When Mn2Rh2O7 (Fd-3m) is calculated with r2SCAN+U (remark: has imaginary modes), the most imaginary phonon frequency is -70 cm-1. We ran DFT-r2SCAN on the copper iridium oxide Cu2IrO5 (C2/c) and found that its rms displacement of Cu along the a axis at 298 K is 0.073 Å, its Cu rms displacement from equilibrium along b, ⟨u_b²⟩^(1/2), at 298 K is 0.073 Å, its rms displacement of Cu along c at 298 K is 0.073 Å, its rms displacement of Ir along the a axis at 298 K is 0.065 Å, its Ir rms displacement from equilibrium along b, ⟨u_b²⟩^(1/2), at 298 K is 0.057 Å and its rms displacement of Ir along c at 298 K is 0.056 Å. We ran r2SCAN+rVV10 on K3Fe2Se4 (Pnma) (remark: without LO-TO splitting) and found that its highest optical phonon frequency at Γ is 288 cm-1. We ran DFT-r2SCAN on BaTe3O7 (P21/c) and found that its strongest IR peak position is 293 cm-1, its I_IR of the strongest band is 682 km/mol, its combined IR intensity of all vibrational modes is 8456 km/mol and its ω_LO,max is 792 cm-1. We ran r2SCAN+rVV10 on Sr4SiP4 (P42/nmc) (at 600 K) and found that its frequency below which phonons contribute 50% of κ_L is 40 cm-1 and its frequency below which phonons contribute 90% of κ_L is 91 cm-1. We ran r2SCAN+rVV10 on Ca3Te2Se (Immm) (for T = 300 K) and found that its lattice thermal conductivity along the a axis is 6.5 W/(m·K), its b-axis lattice thermal conductivity is 8.2 W/(m·K) and its c-axis phonon thermal conductivity k_ph is 6.3 W/(m·K). When the vanadium molybdenum selenide VMo3Se8 (P-6m2) is calculated with r2SCAN+rVV10, the average second-order on-site IFC of V atoms is 219 N/m, the average second-order on-site IFC of Mo atoms is 346 N/m and the average second-order on-site IFC of Se atoms is 177 N/m. When hole carriers in bismuth telluride BiTe2 (C2/m) is calculated with HSE06 + spin-orbit coupling, the maximum power factor per unit relaxation time (PF/τ) at 300 K is 10 ×10¹⁰ W/(m K² s), the maximum power factor per unit relaxation time (PF/τ) at 600 K is 31 ×10¹⁰ W/(m K² s) and the maximum power factor per unit relaxation time (PF/τ) at 900 K is 47 ×10¹⁰ W/(m K² s).